[RPBE//rev-vdW-DF2] O-transfer step from adsorbed CHCO to the Ru(10-11) surface, CHCO* → CHC* + O* (remark: not checked against measurements): reaction energy at infinite separation of the adsorbed species = -0.93 eV